[PBEsol] moissanite-6H (SiC), P63mc symmetry prior to optimization: calculated band gap = 1.91 eV; vs measured: band gap 2.86 eV (6H, 300 K)